Simulation summary

LaRu2Ga3 [P6/mmm], Zn incorporated on the Ga sublattice, 1 in 18
functional: r2SCAN+SOC
remark: doubtful: it includes the strain energy of another functional's geometry
energy of substitution: 0.46 eV

In2GaPAs2 [Pm], Ge substituting for As (site 4 of 4), 1 in 8
functional: vdW-DF2
remark: doubtful: it includes the strain energy of another functional's geometry
energy of substitution: 0.93 eV

Sc8BiSb5 [I-4], Pb incorporated on the Sb sublattice (site 1 of 2), 1 in 10
functional: GGA-PBEsol
energy of substitution: 1.06 eV

Zr6RhSn [Pm-3], Cu incorporated on the Rh sublattice, 1 in 4
functional: r²SCAN
energy of substitution: 1.23 eV

BaWO4 [C2/c], S incorporated on the O sublattice, 1 in 16
functional: r²SCAN
energy of substitution: 3.06 eV

Mg2Ga [P-62m], Sn incorporated on the Mg sublattice (13-fold site), 1 in 18
functional: TM
remark: doubtful: it includes the strain energy of another functional's geometry
energy of substitution: 0.22 eV

W2Ir3Zn [P4/mmm], Li incorporated on the Zn sublattice, 1 in 4
functional: PET-MAD-S 1.6 (machine-learned potential)
energy of substitution: 0.23 eV

Mg6YAg4 [P-6m2], Ca incorporated on the Mg sublattice (4-fold site), 1 in 18
functional: HSE
energy of substitution: 0.28 eV

orthorhombic LaScO3 [Pnma], Se substituting for O (4-fold site), 1 in 24
functional: optB86b-vdW
remark: doubtful: it includes the strain energy of another functional's geometry
energy of substitution: 5.40 eV

TiPd7 [C2/m], Ni incorporated on the Pd sublattice (next to 12 Pd), 1 in 28
functional: GGA-PBEsol
remark: doubtful: it relaxed to a cell whose proportions differ from the given one's by over 8%
energy of substitution: 0.45 eV

Sc3Te2S2 [P-1], Se incorporated on the S sublattice, 1 in 10
functional: GGA-PBEsol
energy of substitution: 0.48 eV

Au4Si [C2221], Sn incorporated on the Si sublattice, 1 in 6
functional: OFR2
remark: doubtful: it includes the strain energy of another functional's geometry
energy of substitution: 0.42 eV

CsHS [I4/m], Sb incorporated on the S sublattice, 1 in 8
functional: r²SCAN
energy of substitution: 3.05 eV

IrCuAl2 [Cmme], Si substituting for Al (12-fold site), 1 in 24
functional: MACE-MPA-0 (machine-learned potential)
energy of substitution: 0.42 eV

Nb5Ni4P4 [P-1], Co incorporated on the Ni sublattice, 1 in 8
functional: SCAN+rVV10
remark: doubtful: it includes the strain energy of another functional's geometry
energy of substitution: 0.39 eV

HfTa2Nb3N6 [P-6m2], Ti incorporated on the Ta sublattice, 1 in 8
functional: N12
remark: doubtful: it includes the strain energy of another functional's geometry
energy of substitution: -1.14 eV